First-principles data

NiCuAl3 (P2/m) was studied in DFT (r2SCAN), where its bulk modulus equals 133 GPa.
Fm-3m Al(111) on Fm-3m Rb2S(111) was studied in r²SCAN+rVV10 (remark: this method failed a lab check: work of separation), where its work of separation equals 0.420 J/m².
V2NiBe2Si (Cmcm) was studied in DFT (r2SCAN), where its magnetic moment equals 0.00 μB per atom.
Within r²SCAN+rVV10 with HSE06 band edges, F-43m BeTe(100) covered by C2/c CaAl4O7(100) is found to have a valence offset (film less substrate) of -3.31 eV and a conduction offset (film less substrate) of 0.183 eV.
Within DFT (r2SCAN), TaW3C4 (P-6m2) (remark: the crystal is unstable) is found to have an energy given off on taking up solid Ni of 2.07 eV per Ni atom.
Within r²SCAN+rVV10, P4/mmm FePt(001) on F-43m AlP(100) is found to have a shortest distance across of 2.38 Å and an interface dipole of 0.261 eV.
Within r²SCAN+rVV10, a W(110) coating on wolframite-structured ZnWO4(010) is found to have a spacing of 1.65 Å.
Within r²SCAN+rVV10, I4/mcm Mo2B(001) grown on F-43m AlP(100) (remark: this method failed a lab check: work of separation) is found to have a work of separation of 3.77 J/m².